Calculated properties

HSE gives InGa5Al2As8 (C2) an electron effective mass m* of 0.08 mₑ.